DFT results

## BaCu2GeTe4 [P3121], temperature: 600, bands: hse06, carriers: electrons, doping: 19
phonons at Γ and the response to a field (r²SCAN+rVV10) results
AMSET input static dielectric constant ε$_{0}$: 14.2
effective polar-optical-phonon (POP) energy: 14 meV

## TaGe2P4 [R3m]
r²SCAN+D4 results
calculated bandgap energy: 0.00 eV

## LiGa3Al6SnAs10 [R3m]
r2SCAN results
calculated density: 4.22 g/cm^3
energy relative to the most stable decomposition products: 11 meV atom⁻¹
cohesive energy E$_{c}$: 3.57 eV/atom

## ZnBe$_{3}$Te$_{4}$ [C2]
r2SCAN results
shear modulus: 37 GPa
Young's modulus (Y): 92 GPa

## CsAg$_{3}$Hg$_{2}$SnAs$_{4}$Se$_{12}$ [C2]
r²SCAN+rVV10 results
bulk modulus B$_{0}$: 25 GPa

## GeSe [Cmcm]
HSE06, on the structure from rev-vdW-DF2 results
ion-clamped dielectric constant from the HSE06 hybrid functional: 23.25

## Y$_{5}$GeTe$_{4}$ [I4/m]
r²SCAN+rVV10 results
bulk modulus B$_{0}$: 67 GPa

## Na$_{4}$Ga$_{3}$Ti$_{3}$O$_{12}$I [P$\bar{4}$3n]
r2SCAN results
bulk modulus B$_{0}$: 45 GPa

## InAl$_{3}$S$_{6}$ [R3]
HSE06 results
V/N: 18.3 A^3/atom

## Ti8NbGa2SbH3 [P4/mmm]
r2SCAN results
shear modulus: 47 GPa
Young's modulus (Y): 126 GPa

## Pt$_{3}$SnO$_{8}$ [P2$_{1}$/c]
r²SCANh results
formation energy from the elements: -0.91 eV/atom

## NaY2InS4 [R-3m]
TASK results
excess of the minimum direct energy gap over E$_{g}$ (DFT, TASK functional): 0.71 eV

## Mg$_{3}$HgAs$_{16}$ [C2], temperature: 300, bands: hse06, carriers: holes, doping: 19
strained cells' levels (r²SCAN, without spin-orbit coupling) results
hole deformation potential Ξ$_{h}$: 2.9 eV

## KWN$_{2}$ [P4/nmm]
r²SCAN, for the best-conducting or the mean polarisation results
interband onset energy (interband ε₂ = 1, best-conducting or average polarisation): 1.75 eV
ħω_p of the lowest plasmon (most conductive polarisation or polarisation average): 1.23 eV

## KTlIn$_{2}$Te$_{4}$ [I422]
r²SCAN+rVV10 results
magnetization M: 0.00 Bohr magnetons per atom

## KBO$_{2}$ [R$\bar{3}$c], wavelength: 200, thickness: 1200, diameter: 40, bias: 3, gap: HSE06, bands: semilocal
HSE06, without spin-orbit coupling results
calculated bandgap of the photodiode absorber: 5.98 eV

## Heusler ScNi$_{2}$Sn [Fm$\bar{3}$m]
r2SCAN results
lowest principal value of ρ$_{e}$-ph at 300 K from the r2SCAN functional: 42.13 uOhm cm
r2SCAN electrical resistivity anisotropy ratio (max/min): 1.00
electrical resistivity due to phonon scattering at 77 K, calculated with Ziman's formula and the r2SCAN functional: 8.34 uOhm cm
temperature coefficient of the phonon-limited resistivity at 300 K in r2SCAN: 0.347 % per K
Drude relaxation time at 300 K (r2SCAN): 7.4 fs
ħω_p (r²SCAN): 3.95 eV

## BaTa$_{2}$Si$_{4}$O$_{14}$ [Cmm2]
r2SCAN results
bulk modulus B$_{0}$: 122 GPa

## Nd$_{2}$Zr$_{3}$O$_{9}$ [P$\bar{1}$]
HSEsol results
static relative permittivity: 27.3

## CoTe$_{3}$ [Pnnm], (100) surface plane, non-spin-polarized
r²SCAN+rVV10 results
work function φ: 4.67 eV

## layered perovskite Sr2MoO4 [I4/mmm]
r2SCAN results
V/N: 14.2 A^3/atom

## CaY$_{7}$Bi$_{2}$Se$_{6}$ [Fm$\bar{3}$m]
r²SCAN+rVV10 results
minimum principal-axis plasma energy ħω_p,min: 3.99 eV
E$_{p}$,mid/E$_{p}$,max of the three principal plasma energies: 1
planar-surface α$_{s}$: 52 %
visible light transmittance of a film 200 nm thick: 4 %
quasi-static Q$_{LSPR}$ (−ε$_{1}$/ε$_{2}$) at 555 nm: 0.00
optical reflectivity at a wavelength of 555 nm: 14 %

## NbH [R$\bar{3}$m], (01$\bar{1}$5) surface plane
r²SCAN+D4 results
work function φ: 4.03 eV

## KSrBi$_{2}$O$_{6}$ [I$\bar{4}$2m]
r2SCAN results
magnetization M: 0.00 Bohr magnetons per atom